crystal & symmetry & case & method & remark & surface energy γ [J/m²] \\
\hline
orthorhombic Co$_2$C & Pnnm & (001) surface, film 5.7 angstroms in thickness & MACE-MPA-0 (machine-learned potential) & - & 2.4 \\
zinc-blende AlP & F-43m & (110) surface, 5.8 Å film & PBEsol+D3(BJ) & doubtful: it includes the strain energy of another functional's geometry & 1.3 \\
rhombohedral GaAlO$_3$ & R3c & (11$\bar{2}$0) surface, film 9.8 angstroms in thickness & PET-OMat-S (machine-learned potential) & - & 1.5 \\
marcasite-type NiSb$_2$ & - & (010) surface, film 9.4 angstroms in thickness & r2SCAN & - & 0.8 \\